Ca2CdBi2 [Pm]; r2SCAN meta-GGA; volumetric mass density 6.49 g cm⁻³; energy relative to competing phases 17 meV atom⁻¹; E_coh per atom 2.76 eV/atom
GaRe2Se5 [P-1]; r2SCAN+rVV10; volumetric mass density 7.79 g cm⁻³; energy relative to competing phases 14 meV atom⁻¹; E_coh per atom 4.57 eV/atom
Ca3SnTe4 [Pm-3m]; r2SCAN+rVV10; volumetric mass density 4.87 g cm⁻³; energy relative to competing phases 6 meV atom⁻¹; E_coh per atom 4.03 eV/atom
Ca4AgO5 [No. 87]; r2SCAN meta-GGA; volumetric mass density 4.28 g cm⁻³; energy relative to competing phases 41 meV atom⁻¹; E_coh per atom 5.13 eV/atom; DOS at the Fermi level 0.42 per eV per atom
L12 CoNi3; r2SCAN meta-GGA; volumetric mass density 9.25 g cm⁻³; energy relative to competing phases 38 meV atom⁻¹; E_coh per atom 4.62 eV/atom; DOS at the Fermi level 1.47 per eV per atom
Sn3O4 [No. 135]; r2SCAN meta-GGA; volumetric mass density 5.94 g cm⁻³; energy relative to competing phases 32 meV atom⁻¹; E_coh per atom 4.55 eV/atom
LiPd2Al4 [No. 166]; r2SCAN meta-GGA; volumetric mass density 5.05 g cm⁻³; energy relative to competing phases -2 meV atom⁻¹; DOS at the Fermi level 0.29 per eV per atom
Pa3Ge [No. 221]; DFT (PBEsol); volumetric mass density 14.73 g cm⁻³; DOS at the Fermi level 2.24 per eV per atom
cubic Lu2O3; r2SCAN meta-GGA; volumetric mass density 9.51 g cm⁻³; E_coh per atom 7.30 eV/atom [experiment: density = 9.42 g/cm³ (bcc)]
ordered CdSe0.5S0.5 [No. 156]; r2SCAN meta-GGA; volumetric mass density 5.15 g cm⁻³; energy relative to competing phases 8 meV atom⁻¹; E_coh per atom 2.69 eV/atom
Al2TeSe [R3m]; r2SCAN+rVV10; volumetric mass density 3.84 g cm⁻³; energy relative to competing phases 51 meV atom⁻¹; E_coh per atom 3.76 eV/atom
Fe2NiH [No. 164]; r2SCAN meta-GGA; volumetric mass density 7.87 g cm⁻³; energy relative to competing phases 95 meV atom⁻¹; E_coh per atom 4.04 eV/atom; DOS at the Fermi level 0.53 per eV per atom
TlP [No. 19]; r2SCAN meta-GGA; volumetric mass density 6.94 g cm⁻³; energy relative to competing phases 79 meV atom⁻¹; E_coh per atom 2.71 eV/atom
Hf3V4O16 [P-1], no spin; r2SCAN+U; volumetric mass density 6.48 g cm⁻³
FeBe4Si [No. 216]; r2SCAN meta-GGA; volumetric mass density 4.07 g cm⁻³; energy relative to competing phases -25 meV atom⁻¹; E_coh per atom 4.25 eV/atom
Fr4SeCl2 [No. 65]; r2SCAN+rVV10; volumetric mass density 4.91 g cm⁻³; energy relative to competing phases 109 meV atom⁻¹
PtAl2V2Te7 [No. 160]; r2SCAN+D4; volumetric mass density 6.16 g cm⁻³
Li2Ti2CoIrSi2 [No. 122]; r2SCAN meta-GGA; volumetric mass density 6.97 g cm⁻³; energy relative to competing phases 7 meV atom⁻¹; E_coh per atom 4.96 eV/atom
HfB [No. 63]; r2SCAN meta-GGA; volumetric mass density 12.18 g cm⁻³; energy relative to competing phases 25 meV atom⁻¹; E_coh per atom 7.05 eV/atom; DOS at the Fermi level 0.39 per eV per atom [experiment: HfB (phase not stated): density = 12.8 g/cm³ (specific gravity)]
TlInN [No. 164], NM calculation; r2SCAN meta-GGA; volumetric mass density 8.31 g cm⁻³; E_coh per atom 2.88 eV/atom; DOS at the Fermi level 0.334 per eV per atom
Li2Ni6IrH9 [No. 162]; r2SCAN meta-GGA; volumetric mass density 7.89 g cm⁻³; energy relative to competing phases 94 meV atom⁻¹; E_coh per atom 3.40 eV/atom; DOS at the Fermi level 0.25 per eV per atom
GdMnCoCu3 [No. 38]; r2SCAN meta-GGA; volumetric mass density 8.52 g cm⁻³; energy relative to competing phases 80 meV atom⁻¹; E_coh per atom 4.05 eV/atom; DOS at the Fermi level 0.56 per eV per atom
ordered In0.25Ga0.75N [No. 115]; r2SCAN meta-GGA; volumetric mass density 6.37 g cm⁻³; energy relative to competing phases 44 meV atom⁻¹; E_coh per atom 4.21 eV/atom
RbCuTe2Se2 [No. 19]; r2SCAN meta-GGA; volumetric mass density 4.98 g cm⁻³; energy relative to competing phases 24 meV atom⁻¹; E_coh per atom 2.84 eV/atom
AgZn3 [No. 62]; r2SCAN meta-GGA; volumetric mass density 8.49 g cm⁻³; energy relative to competing phases 26 meV atom⁻¹; E_coh per atom 1.83 eV/atom; DOS at the Fermi level 0.23 per eV per atom
HfTa2Nb5 [No. 123]; r2SCAN meta-GGA; volumetric mass density 11.25 g cm⁻³; energy relative to competing phases 42 meV atom⁻¹; E_coh per atom 6.77 eV/atom; DOS at the Fermi level 1.59 per eV per atom
ordered Ba0.2Sr0.8O [No. 12]; r2SCAN meta-GGA; volumetric mass density 5.24 g cm⁻³; energy relative to competing phases 17 meV atom⁻¹; E_coh per atom 5.25 eV/atom
(SF3)(BF4) [No. 62]; r2SCAN meta-GGA; volumetric mass density 2.44 g cm⁻³; energy relative to competing phases -30 meV atom⁻¹; E_coh per atom 4.06 eV/atom
In5GaSn [No. 57]; r2SCAN meta-GGA; volumetric mass density 7.06 g cm⁻³; E_coh per atom 2.54 eV/atom; DOS at the Fermi level 0.43 per eV per atom
Cu3Ga [No. 139]; DFT (PBEsol); volumetric mass density 9.00 g cm⁻³; energy relative to competing phases 7 meV atom⁻¹; DOS at the Fermi level 0.30 per eV per atom
MgGa2N2 [No. 166]; r2SCAN meta-GGA; volumetric mass density 5.48 g cm⁻³; energy relative to competing phases -1 meV atom⁻¹; E_coh per atom 4.05 eV/atom
Y2W3O12 [No. 14]; r2SCAN meta-GGA; volumetric mass density 6.86 g cm⁻³; energy relative to competing phases 12 meV atom⁻¹; E_coh per atom 6.75 eV/atom [experiment: Y2W3O12 (Pbcn): density = 4.4 g/cm³]